Simulation summary

Si(100)-(2×1), with one H on each dimer atom, adsorbed product of the step Si-H* + Si2Cl6 → Si-Si(SiCl3)Cl2* + HCl (SiCl3 = trichlorosilyl), coverage 0.85 per nm² by r2SCAN on r2SCAN+rVV10 geometries (remark: the product may have lower forms) -> ΔE_vac relative to the adsorbate-free surface 0.30 eV
hydroxylated (-111) face of monoclinic-phase HfO2 bearing 2.3 terminal and 2.3 bridging OH groups per square nanometer, intact adsorbed ZnEt2, surface concentration Γ = 0.76 nm⁻² by r2SCAN on r2SCAN+rVV10 geometries -> ΔE_vac relative to the adsorbate-free surface -0.18 eV
pristine AlN (10-10) facet, reacted GaMe3 (split into CH3Ga (on Al and N) and 2 × CH3 (on Al)), surface concentration Γ = 1.08 nm⁻² by r2SCAN on r2SCAN+rVV10 geometries (remark: other products may be lower) -> ΔE_vac relative to the adsorbate-free surface -0.09 eV
amorphous SiO2 surface at a coverage of 4.1 OH per nm², adsorbed product of the step OH* + aniline → NHPh* + H2O, surface concentration Γ = 0.69 nm⁻² by r2SCAN on r2SCAN+rVV10 geometries (remark: one small patch, and a learned potential made the glass; the surface is metastable, as it has a lower form; the product may have lower forms) -> ΔE_vac relative to the adsorbate-free surface -0.05 eV
NH2/NH-terminated a-Si3N4 (4.3 NH2 nm⁻², 4.3 NH nm⁻²), reacted HfBr4 (split into Br3Hf (on N) and Br (on Si)), surface concentration Γ = 0.86 nm⁻² by r2SCAN on r2SCAN+rVV10 geometries (remark: one small patch, and a learned potential made the glass; the surface is metastable, as it has a lower form; other products may be lower) -> ΔE_vac relative to the adsorbate-free surface 1.63 eV
bare m-ZrO2(-111) surface, reacted hexafluoroacetylacetone (enol) (split into C5HF6O2 (on Zr) and H (on O)), surface concentration Γ = 0.75 nm⁻² by r2SCAN on r2SCAN+rVV10 geometries (remark: other products may be lower) -> ΔE_vac relative to the adsorbate-free surface -0.20 eV
amorphous Al2O3 surface at a coverage of 7.2 OH per nm², intact adsorbed GaMe3, surface concentration Γ = 0.90 nm⁻² by r2SCAN on r2SCAN+rVV10 geometries (remark: one small patch, and a learned potential made the glass; the surface is metastable, as it has a lower form; a bond of the surface opens) -> ΔE_vac relative to the adsorbate-free surface 0.52 eV
hydroxylated wurtzite ZnO(0001) surface with 5.6 OH per nm² in bridge sites, intact adsorbed MeOH, surface concentration Γ = 0.92 nm⁻² by r2SCAN on r2SCAN+rVV10 geometries (remark: the slab has an unscreened polarization field; a bond of the surface opens) -> ΔE_vac relative to the adsorbate-free surface 0.47 eV
pristine MgO (100) facet, reacted HCOOH (split into CHO2 (on Mg) and H (on O)), surface concentration Γ = 0.71 nm⁻² by r2SCAN on r2SCAN+rVV10 geometries (remark: other products may be lower) -> ΔE_vac relative to the adsorbate-free surface 0.31 eV
bare Ge(100) in the p(2×2) buckled-dimer reconstruction, reacted ClF3 (split into Cl (on Ge) and 3 × F (on Ge)), surface concentration Γ = 0.78 nm⁻² by r2SCAN on r2SCAN+rVV10 geometries (remark: other products may be lower) -> ΔE_vac relative to the adsorbate-free surface 1.09 eV
4H-SiC(0001) with a monolayer of OH (one on each top Si site), adsorbed product of the step O-H* + Hf(NMe2)4 → O-Hf(NMe2)3* + HNMe2, surface concentration Γ = 1.02 nm⁻² by r2SCAN on r2SCAN+rVV10 geometries (remark: an idealized termination; the product may have lower forms) -> ΔE_vac relative to the adsorbate-free surface -0.22 eV
clean (111) facet of bixbyite-structured In2O3, reacted acetic acid (split into C2H3O2 (on In) and H (on O)), surface concentration Γ = 0.56 nm⁻² by r2SCAN on r2SCAN+rVV10 geometries (remark: other products may be lower) -> ΔE_vac relative to the adsorbate-free surface -0.46 eV